{"compound": "Zr2PdSi2", "space_group": "C2/m", "method": "SOGGA", "cell volume per atom [Å³ per atom]": 16.6}